spinel CdIn<sub>2</sub>Se<sub>4</sub> / B3LYP (remark: doubtful: the step to a band edge, which was taken from another method's bands, may not hold here) / calculated direct band gap 1.266 eV; vs experimental value: CdIn2Se4 (α, P-42m): smallest direct gap 1.65 eV (thermoreflectance)
CrAl3O6 (R3) / r2SCAN meta-GGA / magnetic moment per atom 0.30 μB/atom
MgZnO2 (Cm) / r²SCAN+rVV10 / m<sub>e</sub>* 0.29 m₀
In4PAs2Sb (R3m), -2.25% biaxial strain in the (0001) plane, other dimensions held / TPSS / calculated band gap E<sub>g</sub> 0.00 eV
LuYAl2O6 (P4/mmm, no. 123), lattice fixed to that of LaYAl2O6 / DFT (PBE) / harmonic average of the effective mass of holes over crystal directions 0.769 m₀
WMo<sub>3</sub>S<sub>3</sub>Se<sub>5</sub> (P3m1, #156), shear strain of +1.5% between the [0001] and [1-100] directions / r2SCAN meta-GGA / m<sub>e</sub>* 0.60 m₀
Sr<sub>3</sub>SnSe (P3m1, #156) / r2SCAN meta-GGA / harmonic average of the effective mass of holes over crystal directions 0.684 m₀
MgZn<sub>3</sub>O<sub>4</sub> (Pm, #6) / SevenNet-0+D3(BJ) (machine-learned potential) / atomic volume 12.1 Å3/atom